Simulation summary

Task: estimate the LAK result for MgO4Ti2 [Fd-3m].
Answer: mean density of states in a window of roughly ±0.4 eV centred on E_F 0.600 states/eV per atom

Q: What does DFT-PBEsol give for AlCrRh4Ga2 [P4/mmm]?
A: The mean density of states in a window of roughly ±0.4 eV centred on E_F is 0.554 states/eV per atom, the G_VRH is 86.38 GPa, the isotropic Young's modulus in the Voigt–Reuss–Hill (VRH) scheme is 228.7 GPa, the max. Γ phonon freq. (computed cell) is 326.1 1/cm, the largest atomic spin magnetic moment is 2.724 Bohr magnetons and the isotropic Poisson ratio (VRH) is 0.324.

Task: estimate the TPSS result for IrMo [Pnma].
Answer: mean density of states in a window of roughly ±0.4 eV centred on E_F 0.790 states/eV per atom

Q: What does HSEsol give for In2Pu [Cmmm] (biaxial ε_∥ = +1.5%, (100) plane) (remark: not the ground state)?
A: The mean density of states in a window of roughly ±0.4 eV centred on E_F is 0.433 states/eV per atom.

Q: What does DFT-PBEsol give for MoNiTa6W4 [Imm2]?
A: The mean density of states in a window of roughly ±0.4 eV centred on E_F is 0.711 states/eV per atom.

Q: What does DFT-PBEsol give for Al2Co6Mg3Si [Immm]?
A: The mean density of states in a window of roughly ±0.4 eV centred on E_F is 0.670 states/eV per atom.

Task: estimate the DFT-PBEsol result for Ga2HfPd9 [P4/mmm] (with the lattice vectors of HfPd9Sn2).
Answer: mean density of states in a window of roughly ±0.4 eV centred on E_F 0.654 states/eV per atom, G_VRH 51.68 GPa, isotropic Young's modulus in the Voigt–Reuss–Hill (VRH) scheme 137.9 GPa, second-order elastic constant C11 186.0 GPa, second-order elastic constant C12 119.6 GPa and second-order elastic constant C13 116.8 GPa

Task: estimate the BLYP result for Ca2CuO8PbSi2 [P-3m1] (remark: doubtful: the run may have ended in a false, metastable or unconverged electronic or spin state).
Answer: mean density of states in a window of roughly ±0.4 eV centred on E_F 0.336 states/eV per atom and largest atomic spin magnetic moment 0.000 Bohr magnetons

Q: What does DFT (LDA) give for Nb2Ir3Ru3 [P-3m1]?
A: The mean density of states in a window of roughly ±0.4 eV centred on E_F is 0.951 states/eV per atom.

Q: What does DFT-PBEsol give for La10Ag8ZnAu [I4/mmm]?
A: The mean density of states in a window of roughly ±0.4 eV centred on E_F is 1.067 states/eV per atom.

Q: What does WC give for Ga3NSb2 [P3m1]?
A: The mean density of states in a window of roughly ±0.4 eV centred on E_F is 0.220 states/eV per atom.

Q: What does optB88-vdW give for GeMnO8Sb2 [Cmmm] (remark: not the ground state)?
A: The mean density of states in a window of roughly ±0.4 eV centred on E_F is 0.164 states/eV per atom, the spin polarization near the Fermi level is 76.19 % and the largest atomic spin magnetic moment is 4.247 Bohr magnetons.